Computed values

Ti2RuAu (110) surface (space group P4/mmm), 8.6 Å thick; BEEF-vdW; calculated band gap: 0.00 eV